DFT results

formula & space group & functional & ΔH_f [eV per atom] \\
\hline
As3Au5Ge2 & Cm & r2SCAN+rVV10 & 0.1 \\